When zinc blende ZnS ((110) biaxial strain, ε = +1%) is calculated with Stillinger-Weber (force field), the energy relative to the unstrained cell is 1.176 meV/atom and the mean in-plane stress, positive in tension is 0.947 GPa.

We ran r2SCAN+D4 on cadmium gallate (CdGa2O4) in P-42m, #111 ((001) biaxial strain, ε = +1.2%) and found that its volume is 14.1 Å³ per atom.

We ran TPSS on Ti2CAs in R3m, #160 and found that its volume is 13.3 Å³ per atom.

We ran PBEsol on Cu3Na2KP2 in R-3m, #166 and found that its hole mass (harmonic mean over directions) is 0.271 m_e, its shear modulus (Hill average) is 24.36 GPa, its Young's modulus (Hill average) is 60.37 GPa, its elastic constant C11 is 71.24 GPa and its elastic constant C12 is 20.70 GPa.